Calculated properties

Calculations on a pair of substitutional copper (replacing ruthenium) and interstitial boron atoms in hexagonal Ru [No. 194] (supercell with 96 lattice sites) with r2SCAN yield a Cu–B separation in the most stable configuration found of 1.94 angstrom.